gaseous InCl2 / PBE0-D3(BJ) / In-Cl distance (centre to ligand): 2.352 Å / intrinsic atomic orbital charge on the central In: 0.72 e / Bader charge on the central In: 1.12 e
α-alumina (R-3c, rhombohedral), V_O–V_O center, charge -2, atom: Al with 3 O at 1.92 to 2.16 Å and 1 Al at 2.40 Å, 1.3 Å from the defect / DFT (r2SCAN) (remark: leaves out electrons in basins with no nucleus) / Bader charge of Al (ground state): 1.95 e / change in the Bader charge of Al (from the perfect crystal): -0.56 e